{"formula": "Pt2CuSi4", "sg": "R-3m", "xc": "r2SCAN meta-GGA", "formation energy [eV/atom]": -0.3}
{"formula": "cadmium manganese telluride (Cd3MnTe4)", "sg": "No. 25", "xc": "r²SCAN+rVV10", "distance to the next valence band of its spin [eV]": 0.00}
{"formula": "λ-Fe2Mo", "xc": "r2SCAN meta-GGA", "site moments (Mo) [μB]": 0.15}
{"formula": "Au2InSb", "sg": "Amm2", "xc": "r2SCAN meta-GGA", "electrons per atom (filled shells, Sb 5s)": 1.8, "band centre from the Fermi level (filled shells, Sb 5s) [eV]": -9.15, "electrons per atom (filled shells, Sb 5p)": 3.3, "band centre from the Fermi level (filled shells, Sb 5p) [eV]": -3.62}
{"formula": "lithium scandium indium oxide (Li2ScInO4)", "sg": "No. 10", "xc": "r2SCAN meta-GGA", "field gradient Vzz (Sc) [×10²¹ V/m²]": -1.32, "field gradient's asymmetry (Sc)": 0.75, "quadrupole coupling size (Sc) [MHz]": 7.04, "highest NQR line (Sc) [MHz]": 1.42, "field gradient Vzz (In) [×10²¹ V/m²]": 3.96, "field gradient's asymmetry (In)": 0.06}
{"formula": "radium manganese oxide (RaMn2O4)", "sg": "No. 11", "xc": "r²SCAN+U", "hole mass (along b) [m_e]": 0.46, "hole mass (along a) [m_e]": 2.1}
{"formula": "strontium silver silicide (Sr3Ag4Si2)", "sg": "No. 12", "xc": "r2SCAN meta-GGA", "permittivity at 633 nm (ε1)": -8.3, "permittivity at 633 nm (ε2)": 17}
{"formula": "AgSF", "sg": "No. 2", "xc": "r2SCAN meta-GGA", "bulk modulus [GPa]": 48}
{"formula": "intermetallic La2ZnAl", "sg": "No. 25", "xc": "r2SCAN meta-GGA", "remark": "metallic, and in good metals electrons carry most of the heat", "bulk over shear modulus": 1.93, "longitudinal sound speed [km/s]": 3.50, "transverse sound speed [km/s]": 1.94, "mean sound speed [km/s]": 2.16, "Debye temperature [K]": 217, "minimum lattice thermal conductivity [W/(m K)]": 0.47}
{"formula": "IrMnAsO6", "sg": "No. 163", "xc": "r²SCAN+U", "mean Bader basin volume (Mn) [Å³]": 9.6, "mean Bader basin volume (Ir) [Å³]": 11.5, "mean Bader basin volume (As) [Å³]": 6.1, "mean Bader basin volume (O) [Å³]": 11.6}
{"formula": "Ta4AuC2As", "sg": "P-6m2", "xc": "r2SCAN meta-GGA", "bulk modulus [GPa]": 231}
{"formula": "CsUVCl6", "sg": "P312", "xc": "r²SCAN+U+rVV10", "distance to the next valence band of its spin [eV]": 0.00, "distance to the valence top of the other spin [eV]": 1.48}